CrIn₂TeO₈ (space group Cmmm), (010) surface, 6.9 Å thick by DFT (r2SCAN) => net magnetic moment μ 0.17 μB/atom
Ti3Se4 (space group P63/m), Rh substituting for Ti, 1 in 12 by DFT (r2SCAN) => electronic density of states near the Fermi level (within about 0.4 eV) 0.671 states/eV per atom
AgScSrSe₃ (space group Cmcm) by DFT-PBEsol => computed band-gap energy 0.82 eV
SnHgCu₂Se₂Te₂ (space group C2) by HSE12s => electronic density of states near the Fermi level (within about 0.4 eV) 0.020 states/eV per atom
Zn₂LaAs₂ (space group P3̄m1), (101̄1) surface, 9.7 Å thick by r2SCAN+rVV10 => WF 3.31 eV
Pb7S6Se (space group R-3), neutral S-on-Pb antisite (next to 5 S and 1 Se), 28-atom cell by hybrid DFT (HSE06) => average nearest-neighbor outward relaxation at the defect site 0.002 angstrom, maximum atomic displacement in the host lattice 0.751 angstrom
V2GaC (space group P63/mmc), Cu substituting for Ga, 1 in 8 by hybrid DFT (HSE06) => electronic density of states near the Fermi level (within about 0.4 eV) 0.418 states/eV per atom
TaRh, (001) film, about 11 Å thick ({0001} on the underlying hexagonal axes) by PBEsol+DMFT => largest long-lived d-shell local moment in the paramagnetic state 0.058 μB, max. d-shell μ_inst 1.262 μB, quasiparticle mass renormalization 1.035